Simulation summary

Compound; Theory; Valence offset (film less substrate) [eV]; Conduction offset (film less substrate) [eV]
ferroelectric orthorhombic ZrO2(100) on top of TaON(100); r2SCAN+rVV10 with HSE06 band edges; -1.36; 1.07
K3OI(100) on top of Si(110), fit 3; r2SCAN+rVV10 with HSE06 band edges; -2.37; -1.13
Rb2Te(111) on top of WSe2(0001); r2SCAN+rVV10 with HSE06 band edges; 0.964; 2.07
CaSe(100) on top of Sr2Nb2O7(010); r2SCAN+rVV10 with HSE06 band edges; 2.96; 1.75
SiC(110) (F-43m) on top of Cu2O(110); r2SCAN+rVV10 with HSE06 band edges; -0.248; 0.0233
F-43m CdTe(111)B on Fm-3m HfO2(111); r2SCAN+rVV10 with HSE06 band edges; 2.42; -1.72
NbRuSb(110) on top of Cu3TaS4(110); r2SCAN+rVV10 with HSE06 band edges; 0.741; -1.11
AlInAs2(001) [zincblende (100)] on top of CaH2(001); r2SCAN+rVV10 with HSE06 band edges; 1.96; -0.771